compound, case, theory, remark, result
2H-aluminum nitride, "Cl at the N position, charge -1, spin 1/2, about Cs symmetry, nucleus: Al with 4 N at 1.87 to 1.90 Å, 5.22 Å from the atom with the most spin, mean of 2 alike", PBEsol on HSE06 geometries, "the sign means little, as η is near 1", quadrupole coupling constant CQ(²⁷Al) -2.32 MHz
theta-aluminium oxide, "complex formed by a vacant Al site and a vacant O site, charge 0, spin 1/2, on the Al site with 4 O at a mean 1.77 Å and the O site with 3 Al at a mean 1.83 Å, about Cs symmetry, nucleus: Al with 6 O at 1.88 to 1.96 Å, part of the defect, 3.6 Å from the atom with the most spin", DFT-HSE06, -, quadrupole coupling constant CQ(²⁷Al) 6.45 MHz; electric field gradient asymmetry parameter 0.45; integrated spin magnetization in the atom's Voronoi volume 0.000 electrons